First-principles data

Within HSE, substitutional Cu on the Si site in 3C-carborundum (space group F-43m) (3C polytype, charge -2, spin 1/2, about C1 symmetry, nucleus: C with 4 Si at 1.87 to 1.91 Å, 4.76 Å from the atom with the most spin, the lower in isotropic coupling's size of 2 such) is found to have a principal ¹³C hyperfine value (smallest in size) of 7.45 MHz, a principal ¹³C hyperfine value (middle in size) of 7.48 MHz, a principal ¹³C hyperfine value (largest in size) of 12.2 MHz and a core-polarization part of the isotropic ¹³C hyperfine coupling of -1.47 MHz.